First-principles data

Crystal	Symmetry	Case	Theory	Work function [eV]
MgYPt2 (110) surface	P4/mmm, No. 123	t_film = 4.9 Å	DFT-r2SCAN	3.52
Sr2Ga3 (100) surface	Fdd2, No. 43	t_film = 7.8 Å	DFT-PBEsol	2.62
MgGa3	Pm-3m	(111) surface, 7.2 Å film	DFT-PBEsol	4.03
LaScZn2	P4/mmm	(110) surface, 4.9 Å film	DFT-r2SCAN	3.21
MgFe4Sn6 (100) surface	I-42m, No. 121	t_film = 9.8 Å	BEEF-vdW	4.39
Sr2Au3Ga6 (10-10) surface	P-62m, No. 189	t_film = 13.6 Å	r2SCAN+rVV10	3.45
CaTi2Ir2 (100) surface	I4/mmm, No. 139	t_film = 8.4 Å	r2SCAN+SOC	3.54
Ru2Co2CuAl5 (110) surface	P4/mmm, No. 123	t_film = 6.3 Å	DFT-r2SCAN	4.83